Computed values

Calculations on scheelite-type BaMoO4 (I41/a) with DFT (r2SCAN) yield an electron self-trapping energy of 0.88 eV and a depth of the self-trapped electron's level of 1.95 eV. Calculations on tetragonal Ba2OTe (#129) with derived from HSE06, and from the study of self-trapping (r2SCAN+rVV10, with the carrier's self-interaction removed), with any spin-orbit correction yield a calculated band gap, with any spin-orbit shift, less the depth of the self-trapped hole's level of 1.62 eV. With r2SCAN+rVV10, we obtain for a (110)-oriented antifluorite Li2O surface (atoms: as cut) a semilocal ionisation energy of 5.60 eV and a semilocal electron affinity of -0.11 eV. With r2SCAN+U, we obtain for orthorhombic CoO6Y3 (#36) a magnetic moment of 0.40 μB per atom. Calculations on orthorhombic Ga8La3 (#71) with the RPA on formation and cohesion (on r2SCAN's orbitals) yield a formation energy by the RPA of -0.69 eV per atom. Calculations on orthorhombic Ag2SeSnTe2 (#36) with r2SCANh yield a magnetic moment of 0.00 μB per atom. Calculations on monoclinic O48RuSc23Y8 (#3) with DFT (r2SCAN) yield a bulk modulus of 176 GPa. With r2SCAN+rVV10, we obtain for a (101)-oriented tetragonal In2MoO6 surface (#136) a surface energy of 1.09 J/m². Calculations on triclinic O14Pb5Zr5 (#1) with r2SCAN+U+rVV10 yield a density of 7.84 g/cm³ and an energy above competing phases of 149 meV/atom. With hybrid DFT (HSE06), we obtain for monoclinic AlLi5O8Si2 (#5) a calculated band gap of 6.58 eV. Calculations on Na2TeO3 (P21/c) with hybrid DFT (HSE06) yield a calculated band gap of 4.54 eV. Calculations on the (110) surface of Al27P26N (F-43m) with DFT (r2SCAN) yield an ionization energy of 5.95 eV. With the study of adsorption in HSE06 (starting from r2SCAN's structures), we obtain for the (0001) surface of ZrTi2Ni9 (R-3m) an adsorption energy of O by HSE06 of -0.97 eV, an adsorption energy of N by HSE06 of -0.21 eV and an adsorption energy of N less that of O by HSE06 of 0.751 eV. Calculations on monoclinic AgBr3Cd (#4) with r2SCAN+D4 yield a volume of 31.2 Å³ per atom. Calculations on Ca3Ga2Ge3O12 (Ia-3d) with DFT (r2SCAN) yield a magnetic moment of 0.00 μB per atom. With DFT (r2SCAN), we obtain for Ir7VN16 (P1) a calculated band gap of 0.00 eV. Calculations on a (010)-oriented orthorhombic IrThY2 surface (#62) with RPBE yield an adsorption energy of O by RPBE of -3.312 eV. Calculations on triclinic Ca3Fe3N5 (#1) with DFT (r2SCAN) yield a bulk modulus of 108 GPa. With r2SCAN+rVV10, we obtain for Cd32AlSe8S24 (Cm) (no spin) a formation energy of -0.72 eV per atom. With r2SCAN+rVV10, we obtain for C49 Si2Ti (#63) a magnetic moment of 0.00 μB per atom. Calculations on a (11-3)-oriented monoclinic Ni3Si2Zr surface (#12) with DFT (r2SCAN) (remark: on (11−3), next to Ni and Zr) yield an energy of H2S's fragments side by side in r2SCAN of -2.49 eV. With DFT (r2SCAN), we obtain for orthorhombic Au3BaGa2 (#62) a magnetic moment of 0.00 μB per atom. Calculations on a (10-11)-oriented hexagonal N2SiTi4 surface (#194) with DFT (r2SCAN) yield a work function of 3.66 eV. With DFT (r2SCAN), we obtain for orthorhombic Ge2Mo a bulk modulus of 172 GPa.